When RaSr2Ge2Si2Se (I4cm) is calculated with r2SCAN+rVV10, the rigidity modulus is 25 GPa and the modulus of elasticity is 63 GPa.
We ran r2SCAN meta-GGA on La3In2Ga3O12 (Ia-3d, no. 230) and found that its rigidity modulus is 65 GPa and its modulus of elasticity is 171 GPa.
We ran r2SCAN meta-GGA on YBiSc2(BO3)4 (P1, no. 1) and found that its rigidity modulus is 44 GPa and its modulus of elasticity is 116 GPa.
We ran r2SCAN meta-GGA on HfPd3 (I4/mmm) and found that its rigidity modulus is 76 GPa and its modulus of elasticity is 202 GPa.
We ran r2SCAN+D4 on GaAlIr2Te8 (Cm, no. 8) and found that its rigidity modulus is 19 GPa and its modulus of elasticity is 48 GPa.
When GdGa (Cmcm) is calculated with r2SCAN meta-GGA, the rigidity modulus is 41 GPa and the modulus of elasticity is 101 GPa.
We ran r2SCAN meta-GGA on Na5Ca7Co4N12 (Pm) and found that its rigidity modulus is 30 GPa and its modulus of elasticity is 77 GPa.
When Na8Ba3SrMg4(PO4)8 (P-3) is calculated with DFT (PBEsol), the rigidity modulus is 48 GPa and the modulus of elasticity is 122 GPa.
When Y2CoOs3Si4 (P-4m2, no. 115) is calculated with r2SCAN meta-GGA, the rigidity modulus is 96 GPa and the modulus of elasticity is 243 GPa.
We ran r2SCAN meta-GGA on PdTeO4 (Cmmm, no. 65) and found that its rigidity modulus is 62 GPa and its modulus of elasticity is 168 GPa.
We ran r2SCAN+rVV10 on Bi2MgO6 (magnesium bismuthate) (P-31m, no. 162) and found that its rigidity modulus is 30 GPa and its modulus of elasticity is 77 GPa.
We ran r2SCAN meta-GGA on Ti4Nb2N7 (P-3m1, no. 164) and found that its rigidity modulus is 175 GPa and its modulus of elasticity is 439 GPa.